Calculated properties

gas-phase ion-pair formation e⁻ + SiMe3(vinyl) → SiMe2(vinyl)⁺ + CH3⁻ + e⁻; r2SCAN-D4//ωB97X-D3(BJ) (remark: not checked against measurements); thermochemical onset at 0 K: 9.90 eV
electron-impact ion-pair formation from gas-phase Co(CO)2(NO)(N2) producing Co(CO)(NO)(N2)⁻ and CO⁺; PBE0-D3(BJ)//ωB97X-D3(BJ) (remark: not checked against measurements; the double hybrid and the other functionals disagree); thermochemical onset at 0 K: 13.85 eV
gas-phase dissociative electron attachment e⁻ + MoCl3(OtBu) → MoCl3⁻ + OtBu; B2GP-PLYP-D3(BJ)//ωB97X-D3(BJ) (remark: not checked against measurements); thermochemical onset at 0 K: 1.33 eV
polar dissociation of an isolated SeCl3 molecule to SeCl2⁺ and Cl⁻ by electron impact; CCSD(T)//ωB97X-D3(BJ) (remark: not checked against measurements); thermochemical onset at 0 K: 6.72 eV
the gas-phase dissociative electron attachment e⁻ + InCl3 → InCl2 + Cl⁻; CCSD(T)//ωB97X-D3(BJ) (remark: not checked against measurements); thermochemical onset at 0 K: 0.15 eV
dissociative ionization of gas-phase GaCl2(OH) by electron impact to give GaCl(OH)⁺ + Cl + 2e⁻; B2GP-PLYP-D3(BJ)//ωB97X-D3(BJ) (remark: not checked against measurements); thermochemical onset at 0 K: 12.11 eV
the gas-phase ion-pair formation e⁻ + GeMe(NH2)3 → Ge(NH2)3⁺ + CH3⁻ + e⁻; PBE0-D3(BJ)//ωB97X-D3(BJ) (remark: not checked against measurements); thermochemical onset at 0 K: 9.36 eV
gas-phase dissociative ionization e⁻ + Ge(allyl)Cl3 → Ge(allyl)Cl2 + Cl⁺ + 2 e⁻; r2SCAN-D4//ωB97X-D3(BJ) (remark: not checked against measurements); thermochemical onset at 0 K: 16.87 eV
Si(GeH3)Cl2 + Cl⁺ + 2e⁻ channel in the electron ionization of gas-phase Si(GeH3)Cl3; CCSD(T)//ωB97X-D3(BJ) (remark: not checked against measurements); thermochemical onset at 0 K: 17.50 eV
the gas-phase dissociative electron attachment e⁻ + SiF3(NMe2) → SiF2(NMe2) + F⁻; CCSD(T)//ωB97X-D3(BJ) (remark: not checked against measurements); thermochemical onset at 0 K: 3.70 eV
the gas-phase dissociative electron attachment e⁻ + SrBr2 → SrBr⁻ + Br; CCSD(T)//ωB97X-D3(BJ) (remark: not checked against measurements); thermochemical onset at 0 K: 2.99 eV
the gas-phase dissociative ionization e⁻ + Mn(iPr-amd) → Mn⁺ + iPr-amd + 2 e⁻, iPr-amd: N,N'-diisopropylacetamidinato; ωB97M-V//ωB97X-D3(BJ) (remark: not checked against measurements); thermochemical onset at 0 K: 10.11 eV
gas-phase dissociative ionization e⁻ + RuCpCl(CO) → RuCpCl + CO⁺ + 2 e⁻; B2GP-PLYP-D3(BJ)//ωB97X-D3(BJ) (remark: not checked against measurements); thermochemical onset at 0 K: 15.66 eV
the gas-phase dissociative ionization e⁻ + AlMe(nPr) → Al(nPr) + CH3⁺ + 2 e⁻; PBE0-D3(BJ)//ωB97X-D3(BJ) (remark: not checked against measurements); thermochemical onset at 0 K: 12.01 eV
the gas-phase dissociative ionization e⁻ + GaCl2(AsH3) → GaCl2 + AsH3⁺ + 2 e⁻; B2GP-PLYP-D3(BJ)//ωB97X-D3(BJ) (remark: not checked against measurements); thermochemical onset at 0 K: 10.06 eV
O-loss channel forming TeOF⁻ in DEA to gaseous TeO2F; CCSD(T)//ωB97X-D3(BJ) (remark: not checked against measurements); thermochemical onset at 0 K: 0.53 eV